Simulation summary

compound & system & theory & bond length r(N–N) in the defect center [Å] \\
\hline
B1 MgO & substitutional N on the O site neighboring substitutional N on the O site (N_O–N_O), charge +2, D2h symmetry & PBEsol at r²SCAN's lattice & 1.311 \\